- gas-phase ion-pair formation e⁻ + B(OMe)3 → B(OMe)2⁺ + OCH3⁻ + e⁻: CCSD(T)//ωB97X-D3(BJ) (remark: not checked against measurements) thermochemical threshold at 0 K 10.32 eV
- O⁻ formation from gaseous SbOBr2 by electron-induced ion-pair dissociation, leaving SbBr2⁺: PBE0-D3(BJ)//ωB97X-D3(BJ) (remark: not checked against measurements) thermochemical threshold at 0 K 9.63 eV
- gas-phase dissociative electron attachment e⁻ + SnMe2(SiH3) → SnMe2⁻ + SiH3: B2GP-PLYP-D3(BJ)//ωB97X-D3(BJ) (remark: not checked against measurements) thermochemical threshold at 0 K 0.91 eV
- the gas-phase dissociative ionization e⁻ + TiOBr → TiO⁺ + Br + 2 e⁻: PBE0-D3(BJ)//ωB97X-D3(BJ) (remark: not checked against measurements) thermochemical threshold at 0 K 10.89 eV
- gas-phase dissociative electron attachment e⁻ + Ga(tBu)2 → Ga(tBu) + tBu⁻: ωB97M-V//ωB97X-D3(BJ) (remark: not checked against measurements) thermochemical threshold at 0 K 1.09 eV
- gas-phase dissociative electron attachment e⁻ + SiH(OEt) → Si(OEt) + H⁻: ωB97M-V//ωB97X-D3(BJ) (remark: not checked against measurements) thermochemical threshold at 0 K 2.46 eV
- gas-phase dissociative ionization e⁻ + SnCl4(py) → SnCl4⁺ + pyridine + 2 e⁻, py: pyridine: B2GP-PLYP-D3(BJ)//ωB97X-D3(BJ) (remark: not checked against measurements) thermochemical threshold at 0 K 11.99 eV
- the gas-phase dissociative ionization e⁻ + ReO2Br → ReO2⁺ + Br + 2 e⁻: ωB97M-V//ωB97X-D3(BJ) (remark: not checked against measurements; a ground state's spin is unsure) thermochemical threshold at 0 K 13.41 eV
- Br⁻ formation from gaseous SiBr3I by electron-induced ion-pair dissociation, leaving SiBr2I⁺: r2SCAN-D4//ωB97X-D3(BJ) (remark: not checked against measurements) thermochemical threshold at 0 K 7.82 eV
- loss of H⁻ from GeH3(CF3) on gas-phase electron attachment to leave neutral GeH2(CF3): ωB97M-V//ωB97X-D3(BJ) (remark: not checked against measurements) thermochemical threshold at 0 K 2.83 eV
- the gas-phase ion-pair formation e⁻ + C2H5I → CH2ICH2⁺ (rearranged) + H⁻ + e⁻, parent molecule: iodoethane: PBE0-D3(BJ)//ωB97X-D3(BJ) (remark: not checked against measurements) thermochemical threshold at 0 K 10.71 eV
- gas-phase dissociative ionization e⁻ + GeH2Et2 → GeHEt2 + H⁺ + 2 e⁻: CCSD(T)//ωB97X-D3(BJ) (remark: not checked against measurements) thermochemical threshold at 0 K 17.24 eV
- I⁻ formation from gaseous MoOClI by electron-induced ion-pair dissociation, leaving MoOCl⁺: B2GP-PLYP-D3(BJ)//ωB97X-D3(BJ) (remark: not checked against measurements) thermochemical threshold at 0 K 8.53 eV
- reaction SnCl2(NH2)2(g) + e⁻ → SnCl(NH2)2⁺(g) + Cl(g) + 2e⁻: r2SCAN-D4//ωB97X-D3(BJ) (remark: not checked against measurements) thermochemical threshold at 0 K 11.12 eV
- the gas-phase ion-pair formation e⁻ + CF3OCHF2 → CF3OCHF⁺ + F⁻ + e⁻, parent molecule: difluoromethyl trifluoromethyl ether: B2GP-PLYP-D3(BJ)//ωB97X-D3(BJ) (remark: not checked against measurements) thermochemical threshold at 0 K 9.69 eV
- the gas-phase dissociative ionization e⁻ + Ru(allyl)(CO)3 → Ru(allyl)(CO)2⁺ + CO + 2 e⁻: B2GP-PLYP-D3(BJ)//ωB97X-D3(BJ) (remark: not checked against measurements) thermochemical threshold at 0 K 8.57 eV
- dissociative electron ionisation of an isolated SnI2 molecule giving neutral SnI, I⁺ and 2 outgoing electrons: ωB97M-V//ωB97X-D3(BJ) (remark: not checked against measurements) thermochemical threshold at 0 K 12.84 eV
- ionizing electron–V(NH2) collision yielding NH2⁺ + V + 2e in the gas phase: r2SCAN-D4//ωB97X-D3(BJ) (remark: not checked against measurements; a ground state's spin is unsure) thermochemical threshold at 0 K 15.04 eV
- MoO2Cl2⁻ formation through loss of neutral H2O in DEA to gaseous MoO2Cl2(OH2): r2SCAN-D4//ωB97X-D3(BJ) (remark: not checked against measurements) thermochemical threshold at 0 K -2.08 eV
- the gas-phase dissociative electron attachment e⁻ + FeCl → Fe⁻ + Cl: PBE0-D3(BJ)//ωB97X-D3(BJ) (remark: not checked against measurements; a ground state's spin is unsure) thermochemical threshold at 0 K 3.45 eV
- dissociative electron ionisation of an isolated AsS2 molecule giving neutral AsS, S⁺ and 2 outgoing electrons: r2SCAN-D4//ωB97X-D3(BJ) (remark: not checked against measurements) thermochemical threshold at 0 K 13.29 eV
- the gas-phase dissociative ionization e⁻ + AlF(OH) → AlF⁺ + OH + 2 e⁻: ωB97M-V//ωB97X-D3(BJ) (remark: not checked against measurements) thermochemical threshold at 0 K 12.84 eV
- gas-phase dissociative ionization e⁻ + SnMe3Br → SnMe2Br⁺ + CH3 + 2 e⁻: r2SCAN-D4//ωB97X-D3(BJ) (remark: not checked against measurements) thermochemical threshold at 0 K 9.60 eV
- the gas-phase dissociative electron attachment e⁻ + GeH2(AsH3) → GeH2⁻ + AsH3: PBE0-D3(BJ)//ωB97X-D3(BJ) (remark: not checked against measurements) thermochemical threshold at 0 K -0.36 eV